First-principles data

Task: estimate the r2SCAN result for Cd2TeO5 (P21/c).
Answer: mass loss as O2 in the first decomposition step 1.5 %

Task: estimate the HSE06 result for Sn3SrO4 (P-62c).
Answer: mass loss as O2 in the first decomposition step 3.2 %

Q: What does HSE06 give for ordered AgGa0.5Al0.5O2 (P-3m1)?
A: The mass loss as O2 in the first decomposition step is 2.1 %.

Q: What does r2SCAN give for IrMgO4 (P2/c)?
A: The mass loss as O2 in the first decomposition step is 2.9 %.

Q: What does HSE06 give for Sn2TiO6 (P42/mnm)?
A: The mass loss as O2 in the first decomposition step is 16.8 %.

Q: What does r2SCAN give for Ca2CoIrO6 (P21/c)?
A: The mass loss as O2 in the first decomposition step is 1.2 %.

Q: What does r2SCAN+U give for NpNa2O4 (Pbca)?
A: The mass loss as O2 in the first decomposition step is 2.3 %.

Q: What does r2SCAN+U give for NbTiSbO6 (P-1)?
A: The mass loss as O2 in the first decomposition step is 6.7 %.

Q: What does r2SCAN give for IrMg2O4 (C2221)?
A: The mass loss as O2 in the first decomposition step is 10.5 %.